Calculated properties

At the hybrid DFT (HSE06) level, Sc7Rh2Se2 (space group Imm2) shows a calculated band gap of 0.00 eV.